| Compound | Space group | System | Method | Workfunction [eV] |
|---|---|---|---|---|
| orthorhombic CoY₃(100) slab | Pnma | 6.9-Å-thick slab | DFT-HSE06 | 2.50 |
| monoclinic Co₂Ir₃Ru₂(100) slab | C2/m | 8.7-Å-thick slab | DFT-PBEsol | 4.97 |
| cubic BiAu(110) slab | Fm-3m | 14.4-Å-thick slab | HISS+SOC | 4.47 |
| tetragonal Cr₂V₃(001) slab | I4/mmm | 21.8-Å-thick slab | DFT-PBEsol | 4.07 |